Cd substituting for Au in SrAuSi (P-6m2) (1 in 8) was studied in DFT (r2SCAN), where its energy of substitution equals 0.97 eV.

Within HSE12, the (010) face of Rb2TlBr3 (Immm, No. 71) (10.1 Å thin film) (remark: doubtful: it includes the strain energy of another functional's geometry) is found to have a surface energy γ of 0.09 J m⁻².

Within DFT-PBEsol, the (100) face of CaY3Zr2N6 (C2/m, No. 12) (21.3 Å thin film) is found to have a computed E_gap of 0.00 eV.

The (110) surface of MnNiSn (F-43m) (4.1 Å film) was studied in hybrid DFT (HSE06) (remark: doubtful: it includes the strain energy of another functional's geometry), where its surface energy γ equals 1.21 J m⁻².

The (010) face of La2ScTiO6 (P21/c, No. 14) (5.7 Å thin film) was studied in r2SCAN+D3(BJ)-ATM (remark: doubtful: the result may have an error that comes from the set-up or the analysis), where its maximum local spin moment equals 0.508 Bohr magnetons.

Within HSE12, the (001) face of LaRhSn2 (Cmcm, No. 63) (9.2 Å thin film) (remark: doubtful: it includes the strain energy of another functional's geometry) is found to have a surface energy γ of 1.08 J m⁻².

Cs2MgSnTe4 (I-42m, No. 121) was studied in N12-SX, where its computed E_gap equals 2.00 eV.

Within DFT-PBEsol, a neutral Hg_Zn center (next to 3 S and 1 Se) in HgZn2SSe2 (P3m1, No. 156) (24-atom supercell, elemental reference states) is found to have a formation enthalpy of 0.95 eV.